| Crystal | Symmetry | System | Method | Remark | top zone-centre optical mode [cm^-1] |
|---|---|---|---|---|---|
| MnFeZn4 | P4/mmm | +1.6% uniaxial strain along [100] | r²SCAN | without LO-TO splitting | 236 |
| HgMoN2 | No. 186 | - | PET-OMat-S (machine-learned potential) | without LO-TO splitting | 655 |